{"formula": "Mg at a Σ = 11 (113)[1-10] symmetric tilt GB in body-centred cubic Mo", "case": "Mo substitutional site, 2.3 Å off the boundary plane, 1 solute/0.99 nm²", "xc": "r2SCAN meta-GGA", "remark": "this method missed its lab check", "segregation energy from substitutional solution in bulk molybdenum (negative when the solute is bound) [eV]": -0.12}